Compound  System  Functional  Remark  Contribution of the assigned motion to the band [%]
α-cristobalite SiO2(101) with 4.9 single silanols per nm²  band of the bend of OH bonded to Si (mixed with the motion of the slab's own bonds; the lower in wavenumber of 2 such; one mode per cell) at the reacting site before the step O-SiH2I* + H2O → O-SiH2(OH)* + HI (earlier: SiH2I2 binds at O-H and loses I as HI), 1.6 nm² cell  r2SCAN+rVV10  less sure, as it couples to atoms that were held  55
clean Si(001)-(2×1) surface  band of the Si-As stretch of AsH2 bonded to Si (mixed with the motion of the slab's own bonds; one mode per cell) at the reacting site after the step AsH3(g) → AsH2* + H* (at the two atoms of one dimer (bare Si and bare Ge)), 2.4 nm² supercell  r2SCAN+rVV10  the product may have lower forms; less sure, as it couples to atoms that were held  61
NH2/H-terminated AlN(10-10) (one NH2 on each surface Al, one H on each surface N)  band of the bend of NH bonded to Al and Hf (mixed with the symmetric N-C stretch of CH3 bonded to N; the higher in wavenumber of 2 such; one mode per cell) at the reacting site after the step N-H* + Hf(NMe2)4 → N-Hf(NMe2)3* + HNMe2, 0.9 nm² supercell  r2SCAN+rVV10  noisy force constants; the product may have lower forms  52
hydroxylated monoclinic HfO2(-111) slab carrying 2.3 bridging and 2.3 terminal OH groups per square nanometer  band of the bend of CH bonded to two C (mixed with the bend of NH bonded to C and Hf; C-C stretch of CH bonded to two C; the 3rd highest in wavenumber of 9 such; one mode per cell) at the reacting site after the step OH* + aniline → NHPh* + H2O, 1.3 nm² supercell  r2SCAN+rVV10  the product may have lower forms  55
β-Si3N4(0001) with 6.0 NH2 and 6.0 NH per nm²  band of the wag of CH2 bonded to two C (one mode per cell) at the reacting site after the step N-H* + Si(nPr)Cl3 → N-Si(nPr)Cl2* + HCl, 1.5 nm² cell  r2SCAN+rVV10  the product may have lower forms  64
Ge(100)-(2×1), with one H on each dimer atom  band of the wag of CH2 bonded to C and N (mixed with the umbrella of CH3 bonded to C; 3 modes per cell) at the reacting site after the step Ge-H* + Hf(NEtMe)4 → Ge-Hf(NEtMe)3* + HNEtMe, 1.3 nm² cell  r2SCAN+rVV10  the product may have lower forms  56
hydroxylated α-Al2O3(0001), with 15.3 bridging OH per nm²  band of the rock of CH3 bonded to N (mixed with the antisymmetric deformation of CH3 bonded to N; the highest in wavenumber of 3 such; one mode per cell) at the reacting site after the step O-H* + SiMe2(NMe2)2 → O-SiMe2(NMe2)* + HNMe2, 1.4 nm² cell  r2SCAN+rVV10  the product may have lower forms  63
OH/H-terminated GaN(10-10) (one OH on each surface Ga, one H on each surface N)  band of the antisymmetric Ga-N stretch of NH bonded to three Ga (mixed with the skeletal bend at NH bonded to three Ga; skeletal bend at Ga bonded to three N and O; 11 modes per cell), 1.0 nm² supercell  r2SCAN+rVV10  less sure, as it couples to atoms that were held  56